Simulation summary

formula	system	method	remark	result
clean Si(100)-p(2×2) with buckled dimers	Si atom (in C3H10NSi; bonded to N and 3 C) of reacted SiMe3(NHSiMe3) (split into C3H9Si (on Si) and C3H10NSi (on Si)), surface concentration Γ = 0.85 nm⁻²	PBEsol ΔSCF on r2SCAN+rVV10 geometries	its lab check passed, but had no case like this; other products may be lower	BE(Si 2p3/2) relative to E_vac of the surface prior to adsorption (single-line experimental calibration) 105.34 eV; XPS chemical shift of Si 2p3/2 from the substrate component 1.00 eV
dehydrated amorphous SiO₂ surface exposing strained silicon atoms and bearing 1.4 free OH groups per square nanometer	surface Si atom (bonded to 4 O; 2.3 Å below the adsorbate-free surface's top heavy atom) beside intact adsorbed TaCl5, surface concentration Γ = 0.69 nm⁻²	HSE06 ΔSCF on r2SCAN+rVV10 geometries	its lab check passed, but had no case like this; one small patch, and a learned potential made the glass; the surface is metastable, as it has a lower form; at best metastable, as a reacted form is lower; a bond of the surface opens	BE(Si 2p3/2) relative to E_vac of the surface prior to adsorption (single-line experimental calibration) 109.62 eV; XPS chemical shift of Si 2p3/2 from the substrate component 0.77 eV
Si₃N₄(0001) (β phase, OH: 6.0 nm⁻², NH: 6.0 nm⁻²)	surface Si atom (bonded to O and 3 N; 1.3 Å below the surface's top heavy atom; one of 9 alike)	r2SCAN ΔSCF on r2SCAN+rVV10 geometries	its lab check passed, but had no case like this; the surface is metastable, as it has a lower form	silicon 2p3/2 ionisation energy referred to the vacuum level and calibrated against one measured line 107.32 eV; XPS chemical shift of Si 2p3/2 from the substrate component 0.23 eV; initial-state contribution to the Si 2p3/2 core-level shift relative to the substrate peak -0.14 eV; core-hole screening contribution to the Si 2p3/2 BE shift relative to the substrate signal 0.37 eV
pristine (010) facet of Pnma NiSi (smallest lattice constant b)	surface Si atom (bonded to 4 Ni and Si, and to C of the adsorbate; 0.2 Å above the adsorbate-free surface's top heavy atom; one of 2 alike) beside reacted InMe3 (split into CH3In (on Ni and Si) and 2 × CH3 (on Si)), surface concentration Γ = 0.89 nm⁻²	RPBE ΔSCF on r2SCAN+rVV10 geometries	its lab check passed, but had no case like this; the thin slab distorts; the surface is metastable, as it has a lower form; other products may be lower	Si 2p3/2 binding energy (referenced to the Fermi level, calibrated to one measured line) 99.30 eV; XPS chemical shift of Si 2p3/2 from the substrate component -0.38 eV
uncovered (111) face of CoSi₂ with a terminal silicon–cobalt–silicon trilayer	surface Si atom (bonded to 3 Co and 3 Si, and to O of the adsorbate; 0.1 Å below the adsorbate-free surface's top heavy atom) beside intact adsorbed H2O, surface concentration Γ = 0.91 nm⁻²	PBEsol ΔSCF on r2SCAN+rVV10 geometries	its lab check passed, but had no case like this	Si 2p3/2 binding energy (referenced to the Fermi level, calibrated to one measured line) 99.72 eV; XPS chemical shift of Si 2p3/2 from the substrate component 0.15 eV